Simulation summary

hafnium zirconium oxide (HfZrO4) in Pc, no. 7, W_{Hf}–H_{i} complex, polar orthorhombic phase, Hf and Zr in alternate (001) planes, charge -2, spin 1/2, about C1 symmetry, nucleus: W with 1 H at 1.71 Å, 6 O at 2.06 to 2.29 Å and 1 Zr at 2.91 Å, part of the defect and with the most spin by r2SCAN on HSE06 geometries (remark: transition-metal guests' couplings missed their lab check; the orbital term is left out, and may be large; the isotropic part lacks core polarization; in a test radical the isotropic part was over 25% off the all-electron value) => axial ¹⁸³W hyperfine coupling b (A∥ = a + 2b) 18.7 MHz
hydroxylated α-Al2O3(0001) surface with 15.3 bridging OH groups per nm², band of the Al-O stretch of OH bonded to two Al and Ru (2 modes per cell) at the reacting site after the step Ru(dmbd)(CO)3 → Ru(dmbd)(CO)2* + CO (dmbd = 2,3-dimethylbutadiene), 1.4 nm² per periodic cell by PBEsol (remark: the product may have lower forms) => mean length of the stretching bonds 1.892 Å
protonolysis reaction Nb(CH3O)2Cl3(g) + CH3OH(g) → Nb(CH3O)3Cl2(g) + HCl(g) by r2SCAN-D4//ωB97X-D3(BJ) (remark: the same calculation in ωB97M-V missed its lab check on activation energies; the saddle lies below the separated products) => activation enthalpy at 298 K (from separated reactants, singlet path) -12.7 kJ/mol
wurtzite AlN in P63mc, Pd on Al's site, charge -1, spin 1, about Cs symmetry, nucleus: N with 3 Al at 1.84 to 1.85 Å and 1 Pd at 2.13 Å, 2.13 Å from the atom with the most spin, mean of 2 alike by HSE06 => net p spin on the atom (in its PAW sphere) 0.136 electrons
reaction Ti(CH3)2Cp2* → Ti(cyclo[CCHCHCHCH])(CH3)2(Cp)* + H* on N/Ti-terminated TiN(100) by harmonic transition-state theory on r2SCAN+rVV10//rev-vdW-DF2 (remark: the same calculation in rev-vdW-DF2 missed its lab check on barriers) => log10 of the forward rate constant in s⁻¹ (200 °C) 1.8, log10 of the forward rate constant in s⁻¹ (300 °C) 3.5, log10 of the forward rate constant in s⁻¹ (400 °C) 4.8, log10 of the backward rate constant in s⁻¹ (300 °C, per site at unit coverages) 4.0, log10 of the reaction probability per collision from the gas (300 °C) -4.7
β-Si3N4(0001) (clean, reconstructed surface), one impact of a neutral 35 eV Ar atom, normal incidence, aimed 0.1 Å from the highest Si atom, along a line passing 0.10 Å from Si 0.6 Å below the top and 1.66 Å from N at the top, slab at 0 K by PBEsol on r2SCAN geometries (remark: not checked against measurements; one trajectory, not a mean) => lasting energy change (of the relaxed slab and whatever left it, at rest, over the untouched slab and the free projectile) 1.04 eV
GaEt3 adsorbed on bare GaAs(110), molecular adsorption, coverage 0.74 nm⁻² by ωB97M-V//r2SCAN+rVV10 (remark: the same calculation in r2SCAN+rVV10 missed its lab check; at best metastable, as a reacted form is lower in r2SCAN+rVV10) => adsorption energy (negative if bound) -1.29 eV
diamond (C), Mg_{C}–Va_{C} complex, charge +1, spin 3/2, about C2h symmetry, nucleus: Mg with 6 C at 2.09 to 2.10 Å, part of the defect, 2.1 Å from the atom with the most spin by HSE06 (remark: a state with opposed spins is lower; the ground state is unsure; the isotropic part lacks core polarization) => principal ²⁵Mg hyperfine value (smallest in size) 7.89 MHz, principal ²⁵Mg hyperfine value (middle in size) 8.25 MHz, principal ²⁵Mg hyperfine value (largest in size) 13.6 MHz
Hf in P63/mmc, no. 194, substitutional Rh solute on the Hf site at the (0001) deformation fault (I2) by RPBE on r2SCAN geometries (remark: not checked against measurements; a lower structure may be missing) => segregation energy (on the site nearest the fault plane, negative if bound) -0.079 eV, segregation energy (on the lowest site near the fault, negative if bound) -0.144 eV
intermediate of the gas-phase protolysis Ru(CH3)Cp(CO)2 + CH3CH2OH → Ru(CH3CH2O)Cp(CO)2 + CH4, singlet, in which the incoming O or N is bound to a CO's carbon, off the path by ωB97X-D3(BJ) => entropy at 298 K and 1 bar relative to the separated reactants -158.9 J/(mol K), Ru-H distance (additional bond between the two reactants) 1.89 Å, Ru-H Mayer bond order (additional bond between the two reactants) 0.18, C-O distance (additional bond between the two reactants) 1.38 Å, C-O Mayer bond order (additional bond between the two reactants) 0.91, total Hirshfeld charge on the first reactant's atoms 0.02 e
amorphous mixed oxide of indium, gallium and zinc in the atomic proportions 1:2:1, O atom (neighbours Ga at 1.92 Å (which has 4 O), In at 2.23 Å (4 O), In at 2.23 Å (6 O); 3.18 Å from the defect) at an O vacancy with one H 3.8 Å away (charge 0; as H on metal; the missing O was bonded to 1 In and 2 Ga; the metals nearest to the vacant site are In at 1.5 Å, Ga at 1.8 Å, Zn at 2.3 Å, Ga at 2.8 Å and Zn at 3.7 Å) by r2SCAN (remark: not checked against measurements; a learned potential made the glass; this form is never the stable one in HSE06) => isotropic ¹⁷O hyperfine coupling -36.2 MHz, principal ¹⁷O hyperfine value (smallest in size) -19.6 MHz, principal ¹⁷O hyperfine value (middle in size) -19.9 MHz, principal ¹⁷O hyperfine value (largest in size) -69.2 MHz
BN in F-43m, S on N's site next to interstitial H, charge +1, spin 1/2, about Cs symmetry, nucleus: N with 4 B at 1.53 to 1.57 Å, 3.6 Å from the atom with the most spin, mean of 2 alike by DD-PBE0 on HSE06 geometries (remark: this charge is never the stable one) => isotropic ¹⁴N hyperfine coupling a 7.27 MHz, axial ¹⁴N hyperfine coupling b (A∥ = a + 2b) 0.52 MHz, quadrupole coupling eQVzz/h of ¹⁴N -0.28 MHz, net spin on the atom (in its Voronoi cell) 0.010 electrons
amorphous mixed oxide of indium, gallium and zinc in the atomic proportions 5:1:3, In atom (bonded to 5 O at 2.09 to 2.18 Å), pristine, quenched model 5 by LAK on r2SCAN geometries (remark: such values missed their lab check, which had only other elements; a learned potential made the glass) => quadrupole coupling C_Q of ¹¹⁵In 240 MHz
(110) facet of ZnF2, ligand transfer F* + SiBr4 → Br* + SiFBr3, which hands Br to a top Zn atom (originally bonded to 5 F), 1.65 nm² slab cell by ωB97M-V//r2SCAN+rVV10 (remark: not checked against measurements) => adsorption energy before reaction (negative if bound) -0.86 eV, reaction energy (from the separated reactants to the separated products) -0.98 eV, reaction energy (from the separated reactants to the adsorbed products, before desorption) -1.34 eV, desorption energy of the gaseous product 0.36 eV
amorphous In-Ga mixed oxide with a molar In-to-Ga ratio of 3:1, O atom (neighbours Ga at 1.96 Å (which has 4 O), Ga at 1.97 Å (4 O), In at 2.17 Å (4 O); 2.24 Å from the defect) at an O vacancy (charge +2; the missing O was bonded to 3 In and 1 Ga; nearest metals Ga at 2.0 Å, In at 2.3 Å, In at 2.7 Å, In at 2.8 Å and In at 3.1 Å) by HSE06 on r2SCAN geometries (remark: such values missed their lab check; a learned potential made the glass; the sign means little, as η is near 1) => quadrupole coupling C_Q of ¹⁷O 5.28 MHz, field-gradient asymmetry η 0.83
fluorine-passivated Si(100)-2×1 surface with a single F on every dimer atom, N atom (bonded to 2 C and Sn, and to Si of the surface) of intact adsorbed Sn(NMe2)4, adsorbate coverage of 0.85 per nm² by PBEsol ΔSCF on r2SCAN+rVV10 geometries (remark: not checked against measurements; at best metastable, as a reacted form is lower) => core-level N 1s binding-energy shift (relative to N bonded to 2 C and Sn in gaseous Sn(NMe2)4) 1.86 eV
indium gallium zinc oxide (InGaZnO4) in P2/m, no. 10, Ga_{Zn}–W_{In} complex, ordered-cation cell, In site, coordination number 6 (O), d_avg = 2.19 Å, M = 1 μB (q = +3), M = 2 μB (q = +2) by r2SCAN + one-dimensional multiphonon theory with HSE06 coupling (remark: the pair isn't bound at some charges; the repulsion is overstated; such values missed their lab check badly, and real capture can be far faster) => direct multiphonon capture cross-section at 300 K (hole capture at charge +2) 1e-24 cm²
wet-etch scission of the Si-Si bond of the boron-doped silicon model cluster SiF3-SiH2BH3⁻ by OH⁻, 1 M etchant, 3 more waters treated explicitly, associative channel by ωB97M-V/C-PCM//B3LYP-D4 (remark: this method missed its lab check; the change with temperature is unreliable; continuum solvation is poor at so high a charge) => log10 of the Eyring rate per bond in s⁻¹ (80 °C, 1 mol/L of etchant) -5.5
wet-etch scission of the Si-O bond in the silicon oxynitride cluster Si(NH2)(OH)2-OSiH3 by HF plus H3PO4, explicit solvation by 3 extra waters, 1 molar etchant in preassociated form, associative channel by ωB97M-V/C-PCM//B3LYP-D4 (remark: this method missed its lab check) => Gibbs energy of the reactant complex relative to the separated reactants (25 °C) -3.4 kJ/mol, Gibbs energy of the first transition state relative to the separated reactants (Si-F forms, 25 °C) 31.3 kJ/mol, Gibbs energy of the intermediate relative to the separated reactants (adduct, 25 °C) -14.5 kJ/mol, Gibbs energy of the second transition state relative to the separated reactants (Si-O breaks and 2 H transfers, 25 °C) 20.7 kJ/mol, Gibbs energy of the product complex relative to the separated reactants (25 °C) 26.1 kJ/mol
the aqueous cleavage of the Si-O bond of Si(OH)2F-OSi(OH)3 (a cluster model of SiO2) by HF, 4 further explicit waters, etchant at 1 mol/L, associative path by ωB97M-V/SMD//B3LYP-D4 (remark: this method missed its lab check) => Gibbs energy of the reactant complex relative to the separated reactants (25 °C) 12.0 kJ/mol, Gibbs energy of the first transition state relative to the separated reactants (Si-F forms, 25 °C) 38.4 kJ/mol, Gibbs energy of the first intermediate relative to the separated reactants (adduct, 25 °C) 17.2 kJ/mol, Gibbs energy of the second transition state relative to the separated reactants (H transfer, 25 °C) 34.6 kJ/mol, Gibbs energy of the second intermediate relative to the separated reactants (adduct, 25 °C) 30.7 kJ/mol, Gibbs energy of the third transition state relative to the separated reactants (Si-O breaks, 25 °C) 37.2 kJ/mol
surface-hydroxylated bixbyite Y2O3(111) (3.1 × 10¹⁴ bridging OH/cm²) after HCl uptake of 0.5 × 10¹⁴ cm⁻², 1.94 nm² slab cell by r2SCAN+rVV10 (remark: from a provisional projection) => mean ICOHP of the intact back bonds to Y before the modification (surface O bonded to 1 H of the added atoms) -4.42 eV, mean ICOHP of the intact back bonds to Y after the modification (surface O bonded to 1 H of the added atoms) -2.54 eV
SiO2 on Si(001), Si atom (bonded to 1 H at 1.45 Å, 1 O at 1.66 Å and 2 Si at 2.34 to 2.36 Å; bonded to the added H; 0.7 Å into the Si from the interface) at a regular Si-Si bond with added 2 H (charge 0; 1.2 Å into the amorphous SiO2 from the interface) in a stack by r2SCAN ΔSCF on HSE06 geometries (remark: atoms' shifts narrowly missed their lab check; one small model of the interface; the frozen core made Si's shifts 12% too large in test molecules) => core-level Si 2p binding-energy shift (relative to the same atom without the defect) -0.04 eV
the reaction Si2H6* → 2 SiH3* on Si-terminated tetragonal WSi2(112) precovered with 18.5 W per nm², 1.24 nm² cell by harmonic transition-state theory on r2SCAN+rVV10//rev-vdW-DF2 (remark: the same calculation in rev-vdW-DF2 missed its lab check on clean surfaces' barriers; an adsorbed state may be short-lived; the layer is metastable; only an estimate, as no saddle converged; may be too fast, as any rise to the separated fragments isn't counted; a reactant or product has no intact minimum) => log10 of the backward rate constant in s⁻¹ (300 °C, per site at unit coverages) -4.1
excess argon atom in a-WSi2, in one cell, at the highest saddle of the easiest endless path, with nearby atoms Si 2.39, W 2.39, Si 2.80 Å away, without zero-point energy by PBEsol on rescaled r2SCAN geometries (remark: not checked against measurements; a cell of the glass isn't fully settled; the settled glass's own saddles weren't calculated, which makes the barrier unsure; the chain of hops may not join up in DFT; for H in metallic glasses such barriers are mostly above the measured ones; a learned potential made the glass) => activation energy of permeation (per atom, from Ar gas) 9.70 eV
pristine In0.5Ga0.5As(110), etch step *Ga + *AsH2 + HBr(g) → *Ga-Br + AsH3(g) (HBr turning AsH2 into AsH3, with its Br going to Ga; once the site has reacted with 2 HBr), A_cell = 1.46 nm² by r2SCAN+rVV10 (remark: its k-points omit Γ, so the gap may be too wide; the alloy is an ordered stand-in) => calculated gap of the thin slab with its surface states (before the step) 1.58 eV, calculated gap of the thin slab with its surface states (at the transition state) 1.54 eV, calculated gap of the thin slab with its surface states (after the step, with any gaseous product gone) 1.56 eV
SiH4* + Br* → SiH3* + HBr* over the Mo/Si-terminated (110) face of tetragonal MoSi2 by rev-vdW-DF2 => Si-H distance in the transition state (breaking bond) 2.44 Å, H-Br distance in the transition state (forming bond) 1.48 Å, magnitude of the transition state's imaginary frequency (rigid slab) 168 cm-1, net Bader charge on the adsorbate in the transition state -0.31 e, zero-point correction to the forward barrier 0.00 eV
wurtzite AlN with Mg on 16.7% of the cation sites and Zr on 16.7% of the cation sites, (0001) film at -3% biaxial strain, one quasi-random Al32Mg8Zr8N48 cell, lowest unconstrained path found for polarization reversal in 48 formula units by PBEsol (remark: not checked against measurements) => switching barrier 65.2 meV per formula unit
HfSiO4 in I41/amd, no. 141, point defect Ni_{Hf}, charge -2, spin 1, about C2v symmetry, nucleus: O with 1 Si at 1.61 Å, 1 Ni at 2.07 Å and 1 Hf at 2.18 Å, 2.07 Å from the atom with the most spin, mean of 2 alike by HSE06 => principal ¹⁷O hyperfine value (smallest in size) -20.2 MHz, principal ¹⁷O hyperfine value (middle in size) -20.2 MHz, principal ¹⁷O hyperfine value (largest in size) -29.9 MHz, core-polarization part of the isotropic ¹⁷O hyperfine coupling 1.57 MHz
NH2 adsorbed on Ru(0001) precovered with 3.9 C2H5 per nm², 1.02 nm² cell by r2SCAN+rVV10//rev-vdW-DF2 (remark: the same calculation in rev-vdW-DF2 missed its lab check on clean surfaces) => formation energy (against NH3(g) and H2(g)) -0.57 eV, change in adsorption energy from the clean surface (positive if weaker) 0.24 eV
Ge on Si's site near the interface of pseudomorphic Si0.5Ge0.5 on Si(001), 0.7 Å into the Si from interface 1, at a site bonded to 1 Ge + 3 Si by HSE06 (remark: one site in one model) => net spin moment (charge state 0) 0.00 μB, length of the Ge atom's shortest bond, to Si (charge state 0) 2.381 Å, intrinsic atomic orbital (IAO) charge of the Ge atom (charge state 0) -0.07 e
amorphous Ga-Zn oxide (Ga:Zn = 2:1), O atom (bonded to 3 Ga; 1.98 Å from the defect) at interstitial H (charge -1; as a hydroxyl; nearest metals Zn at 2.3 Å, Ga at 2.4 Å, Zn at 2.9 Å, Ga at 2.9 Å and Ga at 3.1 Å) by r2SCAN (remark: not checked against measurements; a learned potential made the glass; metals trap two of the electrons; includes a lasting rearrangement of the glass; without the cell's charged background, about 0.2 eV higher per unit of positive charge; with the core hole its sign may differ) => initial-state O 1s binding-energy shift (relative to its element's mean in the defect-free film) 0.72 eV, initial-state O 1s binding-energy shift (relative to the same atom without the defect) 0.06 eV
the gas-phase addition RuO4 + SiCl(CH3)3 → RuO3(Si(CH3)3(O))Cl by ωB97X-D3(BJ) => Hirshfeld charge on the Ru in the first reactant 1.07 e, Si-Cl distance (reacting bond in the second reactant) 2.08 Å, Si-Cl Mayer bond order (reacting bond in the second reactant) 1.09, Hirshfeld charge on the Si in the second reactant 0.39 e